Calculated properties

Si(111), with one H on each top Si atom, etch step (*Si)2SiI2 → the surface without it + SiI2(g) (SiI2 leaving; once the site has reacted with 1 HI), 1.15 nm² cell; r2SCAN+rVV10; dipole moment change Δμz per cell (z pointing out of the surface, after minus before the step, any volatile product removed) 0.17 e Å
β-Si3N4(0001) slab with 6.0 OH and 6.0 NH surface sites per nm², reaction O-H* + AlMe3 → O-AlMe2* + CH4 (first ligand exchange), cell area 1.50 nm²; r2SCAN+rVV10; transition-state shift in the cell's outward dipole with respect to the surface before the reaction step 0.12 e Å; change in slab dipole per cell along the outward normal from before to after the step, once any volatile product has left 0.37 e Å
hydroxylated α-cristobalite SiO2(101) (4.9 OH/nm², single silanols), etch step (*NH)(*O)2SiF + HCl(g) → (*NH)(*O)SiClF + *OH (HCl breaking the Si-O back bond; NH in place of one of the site's O neighbours), cell area 1.63 nm²; r2SCAN+rVV10; outward dipole moment of the cell with the products adsorbed, relative to the unreacted surface -0.20 e Å